Simulation summary

elementary step N2O(ad) → NO(ad) + N(ad) on acac-modified Rh(111) (ligand density 1.9 nm⁻²), 1.57 nm² cell, acac: acetylacetonate by r2SCAN+rVV10//rev-vdW-DF2 (remark: the same calculation in rev-vdW-DF2 missed its lab check on clean surfaces' barriers; the slab's lower magnetic state isn't used; the clean surface's cell may differ in width) => energy of the transition state less that on the clean surface, both relative to the gas 0.06 eV
dissociation of adsorbed Mo(PF3)6 to adsorbed Mo(PF3)5 and PF3 on the Mo(110) surface with CO preadsorbed at a coverage of 8.0 nm⁻², in-plane cell area 1.75 nm² by RPBE//rev-vdW-DF2 (remark: the clean surface's value is doubtful) => energy of the transition state less that on the clean surface, both relative to the gas -0.64 eV
adsorbed TaBr5 reacting with adsorbed Si to give adsorbed TaBr4 plus adsorbed SiBr on the Si-terminated (10-12) surface of TaSi2 precovered with 11.8 Si per nm², in-plane cell area 1.53 nm² by optB88-vdW//rev-vdW-DF2 (remark: the same calculation in rev-vdW-DF2 missed its lab check on clean surfaces' barriers; the clean surface was searched harder than the layer) => energy of the transition state less that on the clean surface, both relative to the gas 0.23 eV
elementary step N2H4(ad) → NH2NH(ad) + H(ad) on acac-modified Ir(211) (ligand density 1.6 nm⁻²), 1.82 nm² cell, acac: acetylacetonate by RPBE//rev-vdW-DF2 (remark: the layer has a lower arrangement that the search missed; the layer rearranges into a lower form than its reference; the search may have missed a lower arrangement of the layer; the clean surface's cell may differ in width) => energy of the transition state less that on the clean surface, both relative to the gas -0.15 eV